Simulation summary

According to harmonic transition-state theory on optB88-vdW//rev-vdW-DF2, the reaction Ni(tmeda)Cl2* + Si* → Ni(tmeda)Cl* + SiCl* on Ni/Si-terminated NiSi(010) (axes b < a < c) (tmeda: tetramethylethylenediamine) (remark: the same calculation in rev-vdW-DF2 missed its lab check on barriers; a lower minimum lies just before the saddle; only an estimate, as no saddle converged; further bonds break past the saddle) has a log10 k_fwd (s⁻¹ per site, unit coverages) at 200 °C of 11.8, a log10 k_fwd (s⁻¹ per site, unit coverages) at 300 °C of 12.0 and a log10 k_fwd (s⁻¹ per site, unit coverages) at 400 °C of 12.1.
At the harmonic transition-state theory on rev-vdW-DF2 level, MoOF4* dissociation to MoF4* + O* on H/Mo(110) with 10.7 H atoms/nm² (1.12 nm² cell) (remark: this method missed its lab check on clean surfaces' barriers; may be too fast, as any rise to the separated fragments isn't counted) shows a base-10 logarithm of the forward reaction rate constant in s⁻¹ at 200 °C of 10.3, a base-10 logarithm of the forward reaction rate constant in s⁻¹ at 300 °C of 10.8, a base-10 logarithm of the forward reaction rate constant in s⁻¹ at 400 °C of 11.1 and a log₁₀ of the reaction probability per gas-surface collision at 300 °C, without blocking by the layer of 0.0.
At the harmonic transition-state theory on optB88-vdW//rev-vdW-DF2 level, the reaction Hf(CH3NCH2)(N(CH3)2)2(Cp)* → Hf(N(CH3)2)2(Cp)* + CH3NCH2* on Si-terminated HfSi(210) (axes b < c < a) (remark: the same calculation in rev-vdW-DF2 missed its lab check on barriers; no saddle was found on the path) shows a base-10 logarithm of the forward reaction rate constant in s⁻¹ at 200 °C of 11.1, a base-10 logarithm of the forward reaction rate constant in s⁻¹ at 300 °C of 11.7, a base-10 logarithm of the forward reaction rate constant in s⁻¹ at 400 °C of 12.1 and a log10 of the reverse rate constant in s⁻¹ at 300 °C, per site at unit coverages of 4.6.
According to harmonic transition-state theory on r2SCAN+rVV10//rev-vdW-DF2, the reaction SiCl2OCH(CH3)2* → CH3CH(CH3)O* + SiCl2* on Si/Ti-terminated Ti5Si3(0001) (remark: the same calculation in rev-vdW-DF2 missed its lab check on barriers; run without spin, with rev-vdW-DF2's change with spin added; the program warned about an electronic state; the barrier may be too low, as DFT didn't follow the whole path) has a base-10 logarithm of the forward reaction rate constant in s⁻¹ at 200 °C of 1.3, a base-10 logarithm of the forward reaction rate constant in s⁻¹ at 300 °C of 3.4, a base-10 logarithm of the forward reaction rate constant in s⁻¹ at 400 °C of 4.9 and a log10 of the reverse rate constant in s⁻¹ at 300 °C, per site at unit coverages of -6.8.
According to harmonic transition-state theory on r2SCAN+rVV10//rev-vdW-DF2, the reaction AlI* → Al* + I* on Al/Rh-terminated RhAl(110) precovered with 8.9 O per nm² (1.01 nm² cell) (remark: the same calculation in rev-vdW-DF2 missed its lab check on clean surfaces' barriers; the surface itself rearranges; may include a further rebuilding of the surface) has a base-10 logarithm of the forward reaction rate constant in s⁻¹ at 200 °C of 2.7, a base-10 logarithm of the forward reaction rate constant in s⁻¹ at 300 °C of 4.4, a base-10 logarithm of the forward reaction rate constant in s⁻¹ at 400 °C of 5.6 and a log10 of the reverse rate constant in s⁻¹ at 300 °C, per site at unit coverages of 3.2.
At the harmonic transition-state theory on optB88-vdW//rev-vdW-DF2 level, the reaction AlF2* → AlF* + F* on Al-terminated D023-ZrAl3(110) (remark: the same calculation in rev-vdW-DF2 missed its lab check on barriers) shows a base-10 logarithm of the forward reaction rate constant in s⁻¹ at 200 °C of 7.1, a base-10 logarithm of the forward reaction rate constant in s⁻¹ at 300 °C of 8.2, a base-10 logarithm of the forward reaction rate constant in s⁻¹ at 400 °C of 8.9 and a log10 of the reverse rate constant in s⁻¹ at 300 °C, per site at unit coverages of 11.0.
According to harmonic transition-state theory on rev-vdW-DF2, the reaction MoBr3* → MoBr2* + Br* on Mo/Si-terminated tetragonal MoSi2(110) (remark: this method missed its lab check on barriers; no saddle, and the path may rise further) has a base-10 logarithm of the forward reaction rate constant in s⁻¹ at 200 °C of 11.7, a base-10 logarithm of the forward reaction rate constant in s⁻¹ at 300 °C of 11.8, a base-10 logarithm of the forward reaction rate constant in s⁻¹ at 400 °C of 11.9 and a log10 of the reverse rate constant in s⁻¹ at 300 °C, per site at unit coverages of 12.5.
According to harmonic transition-state theory on rev-vdW-DF2, the reaction Rh(acac)3* → Rh(acac)2* + acac* on Rh(111) precovered with 1.3 acac per nm² (1.57 nm² cell, acac: acetylacetonate) (remark: this method missed its lab check on clean surfaces' barriers; DFT didn't follow the whole path; may be too fast, as any rise to the separated fragments isn't counted; further bonds break past the saddle) has a base-10 logarithm of the forward reaction rate constant in s⁻¹ at 200 °C of -5.7, a base-10 logarithm of the forward reaction rate constant in s⁻¹ at 300 °C of -2.2 and a base-10 logarithm of the forward reaction rate constant in s⁻¹ at 400 °C of 0.3.
At the harmonic transition-state theory on optB88-vdW//rev-vdW-DF2 level, the ScSi(010) surface reaction cyclo[C(CH3)(SiI2)CHCHCHCH](ad) → cyclo[C(CH3)(SiI)CHCHCHCH](ad) + I(ad) (Sc/Si-terminated, axis convention c < a < b) (remark: the same calculation in rev-vdW-DF2 missed its lab check on barriers; a pose with a barely broken bond is lower; further bonds break past the saddle) shows a base-10 logarithm of the forward reaction rate constant in s⁻¹ at 200 °C of 10.8, a base-10 logarithm of the forward reaction rate constant in s⁻¹ at 300 °C of 11.1 and a base-10 logarithm of the forward reaction rate constant in s⁻¹ at 400 °C of 11.3.
At the harmonic transition-state theory on r2SCAN+rVV10//rev-vdW-DF2 level, the reaction Cu(dmap)2* → Cu(CH3N(CH3)CH2CH(CH2)O)(dmap)* + H* on Al-terminated θ-CuAl2(001) (dmap: 1-dimethylamino-2-propoxide) (remark: the same calculation in rev-vdW-DF2 missed its lab check on barriers; a bond is so stretched that an adsorbate may be little more than its pieces) shows a base-10 logarithm of the forward reaction rate constant in s⁻¹ at 200 °C of -5.6, a base-10 logarithm of the forward reaction rate constant in s⁻¹ at 300 °C of -2.3 and a base-10 logarithm of the forward reaction rate constant in s⁻¹ at 400 °C of 0.0.
According to harmonic transition-state theory on rev-vdW-DF2, the reaction MoCp2* + H* → Mo(Cp)* + CpH* on Mo/N-terminated β-Mo2N(001) (remark: this method missed its lab check on barriers; an adsorbate's ring lies on the surface, and has nearly left its metal; a lower path, on which other bonds change too, may exist; only an estimate, as no saddle converged) has a log10 k_fwd (s⁻¹ per site, unit coverages) at 200 °C of -10.6, a log10 k_fwd (s⁻¹ per site, unit coverages) at 300 °C of -6.2 and a log10 k_fwd (s⁻¹ per site, unit coverages) at 400 °C of -3.2.
At the harmonic transition-state theory on r2SCAN+rVV10//rev-vdW-DF2 level, the reaction RuCl4* + H* → RuCl3* + HCl* on Al-terminated RuAl(100) precovered with 16.7 H per nm² (1.07 nm² cell) (remark: the same calculation in rev-vdW-DF2 missed its lab check on clean surfaces' barriers; the layer rearranges into a higher form than its reference, and a lower one may exist; it may split as it lands; the barrier may be too high, as the path starts above the reactants' lowest state; only an estimate, as no saddle converged; may be too fast, as any rise to the separated fragments isn't counted; further bonds break past the saddle) shows a log10 k_fwd (s⁻¹ per site, unit coverages) at 200 °C of -36.1, a log10 k_fwd (s⁻¹ per site, unit coverages) at 300 °C of -27.5 and a log10 k_fwd (s⁻¹ per site, unit coverages) at 400 °C of -21.5.
According to harmonic transition-state theory on r2SCAN+rVV10//rev-vdW-DF2, the reaction SiH2I2* → SiH2I* + I* on Si-terminated TaSi2(10-12) precovered with 7.9 CH3 per nm² (1.53 nm² cell) (remark: the same calculation in rev-vdW-DF2 missed its lab check on clean surfaces' barriers; the surface itself rearranges; an adsorbed state may be short-lived; it may split as it lands; the layer has a lower arrangement that the search missed; a lower path, on which other bonds change too, may exist; the barrier may be too low, as DFT didn't follow the whole path) has a base-10 logarithm of the forward reaction rate constant in s⁻¹ at 200 °C of -11.0, a base-10 logarithm of the forward reaction rate constant in s⁻¹ at 300 °C of -6.9 and a base-10 logarithm of the forward reaction rate constant in s⁻¹ at 400 °C of -4.1.
At the harmonic transition-state theory on r2SCAN+rVV10//rev-vdW-DF2 level, the reaction [CH3][N]1[SiH]2[N]([CH3])[C]12[CH3]* → cyclo[C(CH3)N(CH3)SiHN(CH3)]* on Co(0001) (remark: the same calculation in rev-vdW-DF2 missed its lab check on barriers; it probably has a faster way to split; an earlier saddle may be higher; further bonds break past the saddle) shows a base-10 logarithm of the forward reaction rate constant in s⁻¹ at 200 °C of 2.3, a base-10 logarithm of the forward reaction rate constant in s⁻¹ at 300 °C of 3.5, a base-10 logarithm of the forward reaction rate constant in s⁻¹ at 400 °C of 4.4, a log10 of the reverse rate constant in s⁻¹ at 300 °C of 11.1 and a reactive sticking coefficient at 300 °C (log10) of 0.0.
According to harmonic transition-state theory on RPBE//rev-vdW-DF2, the reaction AlH3(N(CH3)3)* → AlH3* + N(CH3)3* on Al-terminated Al3Ti(110) precovered with 10.0 Cl per nm² (1.4 nm² cell) (remark: the surface itself rearranges; an adsorbed state may be short-lived; it may split as it lands; the layer has a lower arrangement that the search missed; the barrier may be too high, as the path starts above the reactants' lowest state; the saddle has no imaginary mode on a rigid slab; the layer rearranges into a higher form than its reference, and a lower one may exist; may include a further rebuilding of the surface; may be too fast, as any rise to the separated fragments isn't counted; the reactant is unbound in this method, so this means little) has a base-10 logarithm of the forward reaction rate constant in s⁻¹ at 200 °C of -5.5, a base-10 logarithm of the forward reaction rate constant in s⁻¹ at 300 °C of -2.1 and a base-10 logarithm of the forward reaction rate constant in s⁻¹ at 400 °C of 0.2.
According to harmonic transition-state theory on RPBE//rev-vdW-DF2, *Pt(CH2CHCH) → *Pt + *CH2CHCH on Pt(111) has a base-10 logarithm of the forward reaction rate constant in s⁻¹ at 200 °C of 5.2, a base-10 logarithm of the forward reaction rate constant in s⁻¹ at 300 °C of 6.5, a base-10 logarithm of the forward reaction rate constant in s⁻¹ at 400 °C of 7.4 and a log10 of the reverse rate constant in s⁻¹ at 300 °C, per site at unit coverages of 8.9.
At the harmonic transition-state theory on r2SCAN+rVV10//rev-vdW-DF2 level, the reaction Si2H6* → SiH3SiH2* + H* on Si-terminated IrSi(011) (axes b < a < c) precovered with 5.1 F per nm² (1.57 nm² cell) (remark: the same calculation in rev-vdW-DF2 missed its lab check on clean surfaces' barriers; an adsorbed state may be short-lived; it may split as it lands) shows a base-10 logarithm of the forward reaction rate constant in s⁻¹ at 200 °C of 11.5, a base-10 logarithm of the forward reaction rate constant in s⁻¹ at 300 °C of 11.6 and a base-10 logarithm of the forward reaction rate constant in s⁻¹ at 400 °C of 11.7.
At the harmonic transition-state theory on r2SCAN+rVV10//rev-vdW-DF2 level, the reaction ScCp3* → Sc(cyclo[CCHCHCHCH])Cp2* + H* on Al/Sc-terminated Al3Sc(111) precovered with 2.5 CH3CH(CH2)CH3 per nm² (2.03 nm² cell) (remark: the same calculation in rev-vdW-DF2 missed its lab check on clean surfaces' barriers; may be too fast, as any rise to the separated fragments isn't counted) shows a base-10 logarithm of the forward reaction rate constant in s⁻¹ at 200 °C of 8.3, a base-10 logarithm of the forward reaction rate constant in s⁻¹ at 300 °C of 9.0 and a base-10 logarithm of the forward reaction rate constant in s⁻¹ at 400 °C of 9.5.
At the harmonic transition-state theory on optB88-vdW//rev-vdW-DF2 level, the reaction Al(iPr-amd)I* → AlI* + iPr-amd* on Al-terminated Ni2Al3(10-11) (iPr-amd: N,N'-diisopropylacetamidinate) (remark: the same calculation in rev-vdW-DF2 missed its lab check on barriers) shows a base-10 logarithm of the forward reaction rate constant in s⁻¹ at 200 °C of -3.6, a base-10 logarithm of the forward reaction rate constant in s⁻¹ at 300 °C of -0.6, a base-10 logarithm of the forward reaction rate constant in s⁻¹ at 400 °C of 1.5 and a log10 of the reverse rate constant in s⁻¹ at 300 °C, per site at unit coverages of -3.1.
According to harmonic transition-state theory on rev-vdW-DF2, the reaction Ir(MeCp)(cod)* → Ir(cod)* + (MeCp)* on Ir(111) precovered with 1.2 (MeCp) per nm² (1.61 nm² cell, cod: 1,5-cyclooctadiene) (remark: this method missed its lab check on clean surfaces' barriers; the path may rise further; only an estimate, as no saddle converged; may be too fast, as any rise to the separated fragments isn't counted) has a base-10 logarithm of the forward reaction rate constant in s⁻¹ at 200 °C of -0.3, a base-10 logarithm of the forward reaction rate constant in s⁻¹ at 300 °C of 1.9 and a base-10 logarithm of the forward reaction rate constant in s⁻¹ at 400 °C of 3.5.
According to harmonic transition-state theory on RPBE//rev-vdW-DF2, MoF5* → MoF4* + F* on the Si-terminated Mo3Si(110) surface with 3.0 N(CH3)2/nm² preadsorbed (1.35 nm² cell) (remark: the layer rearranges into a higher form than its reference, and a lower one may exist; may be too fast, as any rise to the separated fragments isn't counted) has a base-10 logarithm of the forward reaction rate constant in s⁻¹ at 200 °C of 11.0, a base-10 logarithm of the forward reaction rate constant in s⁻¹ at 300 °C of 11.4, a base-10 logarithm of the forward reaction rate constant in s⁻¹ at 400 °C of 11.6 and a log₁₀ of the reaction probability per gas-surface collision at 300 °C, without blocking by the layer of -0.5.
At the harmonic transition-state theory on RPBE//rev-vdW-DF2 level, the reaction NiCl* → Ni* + Cl* on Si-terminated NiSi2(111) precovered with 15.6 Ni per nm² (1.15 nm² cell) (remark: the saddle has no imaginary mode on a rigid slab) shows a base-10 logarithm of the forward reaction rate constant in s⁻¹ at 200 °C of 4.5, a base-10 logarithm of the forward reaction rate constant in s⁻¹ at 300 °C of 6.0, a base-10 logarithm of the forward reaction rate constant in s⁻¹ at 400 °C of 7.0 and a log10 of the reverse rate constant in s⁻¹ at 300 °C, per site at unit coverages of 11.9.
At the harmonic transition-state theory on rev-vdW-DF2 level, the reaction Si3H8* → SiH3SiH2SiH2* + H* on Ru/Si-terminated CsCl-type RuSi(110) precovered with 12.3 F per nm² (0.97 nm² cell) (remark: this method missed its lab check on clean surfaces' barriers; the surface itself rearranges; the layer rearranges into a lower form than its reference; an adsorbed state may be short-lived; it may split as it lands; the layer has a lower arrangement that the search missed; counts from the reactant's rearranged layer; may include a further rebuilding of the surface) shows a base-10 logarithm of the forward reaction rate constant in s⁻¹ at 200 °C of 8.7, a base-10 logarithm of the forward reaction rate constant in s⁻¹ at 300 °C of 9.5 and a base-10 logarithm of the forward reaction rate constant in s⁻¹ at 400 °C of 10.0.
According to harmonic transition-state theory on rev-vdW-DF2, the reaction Ni(cyclo[C(CHCH3)CHCHCHCH])(EtCp)* → Ni(EtCp)* + cyclo[C(CHCH3)CHCHCHCH]* on Al/Ni-terminated NiAl(110) (remark: this method missed its lab check on barriers; an adsorbate's ring lies on the surface, and has nearly left its metal; no saddle, as the path falls straight to the products) has a base-10 logarithm of the forward reaction rate constant in s⁻¹ at 200 °C of 11.2, a base-10 logarithm of the forward reaction rate constant in s⁻¹ at 300 °C of 11.5 and a base-10 logarithm of the forward reaction rate constant in s⁻¹ at 400 °C of 11.8.
According to harmonic transition-state theory on rev-vdW-DF2, the surface reaction BH2N(C(CH3)(NCH3))(CH3)(ads) → BHN(C(CH3)(NCH3))(CH3)(ads) + H(ads) on Ru(10-11) (remark: this method missed its lab check on barriers; a lower, chelated state may have been missed) has a base-10 logarithm of the forward reaction rate constant in s⁻¹ at 200 °C of 12.0, a base-10 logarithm of the forward reaction rate constant in s⁻¹ at 300 °C of 12.3 and a base-10 logarithm of the forward reaction rate constant in s⁻¹ at 400 °C of 12.4.
At the harmonic transition-state theory on RPBE//rev-vdW-DF2 level, the reaction Ta(N(CH3)2)5* + H* → Ta(N(CH3)2)4* + HN(CH3)2* on N-terminated ε-TaN(10-11) (remark: the barrier may be far too high, as the path may not begin at the reactant's lowest pose; only an estimate, as no saddle converged) shows a log10 k_fwd (s⁻¹ per site, unit coverages) at 200 °C of -2.5, a log10 k_fwd (s⁻¹ per site, unit coverages) at 300 °C of 0.4, a log10 k_fwd (s⁻¹ per site, unit coverages) at 400 °C of 2.5 and a log10 of the reverse rate constant in s⁻¹ at 300 °C, per site at unit coverages of -17.8.
At the harmonic transition-state theory on RPBE//rev-vdW-DF2 level, the reaction HCl* → Cl* + H* on Si-terminated MnP-type RhSi(011) (axes b < a < c) precovered with 8.8 Cl per nm² (1.58 nm² cell) (remark: the saddle has no imaginary mode on a rigid slab; the reactant is unbound in this method, so this means little) shows a base-10 logarithm of the forward reaction rate constant in s⁻¹ at 200 °C of 6.7, a base-10 logarithm of the forward reaction rate constant in s⁻¹ at 300 °C of 7.7 and a base-10 logarithm of the forward reaction rate constant in s⁻¹ at 400 °C of 8.5.
At the harmonic transition-state theory on RPBE//rev-vdW-DF2 level, the reaction Hacac* → acac* + H* on Al/Cu-terminated η2-CuAl(001) (axes b < c < a) (Hacac: acetylacetone (enol), acac: acetylacetonate) (remark: the surface itself rearranges) shows a base-10 logarithm of the forward reaction rate constant in s⁻¹ at 200 °C of 4.7, a base-10 logarithm of the forward reaction rate constant in s⁻¹ at 300 °C of 6.2, a base-10 logarithm of the forward reaction rate constant in s⁻¹ at 400 °C of 7.2, a log10 of the reverse rate constant in s⁻¹ at 300 °C, per site at unit coverages of -1.3 and a reactive sticking coefficient at 300 °C (log10) of -4.6.
According to harmonic transition-state theory on optB88-vdW//rev-vdW-DF2, the SiH4* → SiH3* + H* step on Si-terminated t-WSi2(112) at a N(CH3)2 precoverage of 4.0 nm⁻² (1.24 nm² cell) (remark: the same calculation in rev-vdW-DF2 missed its lab check on clean surfaces' barriers) has a base-10 logarithm of the forward reaction rate constant in s⁻¹ at 200 °C of 2.4, a base-10 logarithm of the forward reaction rate constant in s⁻¹ at 300 °C of 3.9, a base-10 logarithm of the forward reaction rate constant in s⁻¹ at 400 °C of 4.9, a log10 of the reverse rate constant in s⁻¹ at 300 °C, per site at unit coverages of 0.3 and a log₁₀ of the reaction probability per gas-surface collision at 300 °C, without blocking by the layer of -7.3.
According to harmonic transition-state theory on r2SCAN+rVV10//rev-vdW-DF2, the reaction Ti(N(CH3)2)3(Cp)* → Ti(N(CH3)2)3* + (Cp)* on Si-terminated C54-TiSi2(111) precovered with 2.8 (Cp) per nm² (1.82 nm² cell) (remark: the same calculation in rev-vdW-DF2 missed its lab check on clean surfaces' barriers; may be too fast, as any rise to the separated fragments isn't counted) has a base-10 logarithm of the forward reaction rate constant in s⁻¹ at 200 °C of -18.7, a base-10 logarithm of the forward reaction rate constant in s⁻¹ at 300 °C of -13.5, a base-10 logarithm of the forward reaction rate constant in s⁻¹ at 400 °C of -9.8 and a log₁₀ of the reaction probability per gas-surface collision at 300 °C, without blocking by the layer of -25.3.
According to harmonic transition-state theory on rev-vdW-DF2, the reaction Ni(CH3N(CH2)CH2CH(CH3)O)(dmap)* → Ni(dmap)* + CH3N(CH2)CH2CH(CH3)O* on Ni(111) (dmap: 1-dimethylamino-2-propoxide) (remark: this method missed its lab check on barriers; the barrier may be too low, as DFT didn't follow the whole path) has a base-10 logarithm of the forward reaction rate constant in s⁻¹ at 200 °C of 5.1, a base-10 logarithm of the forward reaction rate constant in s⁻¹ at 300 °C of 6.5, a base-10 logarithm of the forward reaction rate constant in s⁻¹ at 400 °C of 7.4 and a log10 of the reverse rate constant in s⁻¹ at 300 °C, per site at unit coverages of 6.1.
According to harmonic transition-state theory on RPBE//rev-vdW-DF2, the surface reaction SiH4* → SiH3* + H* over PtSi(011), Si-terminated, axes b < a < c, with a preadsorbed F density of 10.1 per nm² (1.58 nm² cell) (remark: the surface itself rearranges; the layer rearranges into a lower form than its reference; an adsorbed state may be short-lived; it may split as it lands; the layer has a lower arrangement that the search missed; counts from the reactant's rearranged layer; the top may be too high, as its layer is in a higher form than the reactant's; may include a further rebuilding of the surface; the barrier may be too low, as DFT didn't follow the whole path) has a base-10 logarithm of the forward reaction rate constant in s⁻¹ at 200 °C of -6.9, a base-10 logarithm of the forward reaction rate constant in s⁻¹ at 300 °C of -4.0 and a base-10 logarithm of the forward reaction rate constant in s⁻¹ at 400 °C of -1.9.